At the optB88-vdW//rev-vdW-DF2 level, the reaction RuCp2* → Ru(cyclo[CCHCHCHCH])(Cp)* + H* on Ru(0001) precovered with 1.3 (Cp) per nm² (1.59 nm² cell) (remark: the same calculation in rev-vdW-DF2 missed its lab check on clean surfaces' barriers) shows an E_TS − E_IS, with the adsorbed reactant as initial state of 0.33 eV.

According to RPBE//rev-vdW-DF2, the reaction AlH3(N(CH3)3)* → AlH2(N(CH3)3)* + H* on Mo(110) precovered with 5.3 Br per nm² (1.12 nm² cell) (remark: the layer rearranges into a higher form than its reference, and a lower one may exist; it may split as it lands) has an E_TS − E_IS, with the adsorbed reactant as initial state of 0.22 eV.

At the r²SCAN+rVV10//rev-vdW-DF2 level, the elementary step cyclo[CH₂CH₂CH₂CH₂CH]* → cyclo[CH₂CH₂CH₂CHCH]* + H* on the Rh(111) surface (remark: the same calculation in rev-vdW-DF2 missed its lab check; the saddle is mainly another motion than the bond's breaking; the slab's lower magnetic state isn't used) shows an E_TS − E_IS, with the adsorbed reactant as initial state of 0.22 eV.